Crystal  Space group  Case  Theory  Result
β-MoGe2  I4/mmm  Re substituting for Ge, 1 in 18  r²SCAN  electronic DOS in a window of about ±0.4 eV centered on the Fermi energy 0.372 states/eV per atom
LaCrFeP2  I-4m2  -  GGA-PBEsol  electronic DOS in a window of about ±0.4 eV centered on the Fermi energy 0.775 states/eV per atom; spin polarization near the Fermi level -13.99 %; maximum atom-resolved spin moment 1.438 Bohr magnetons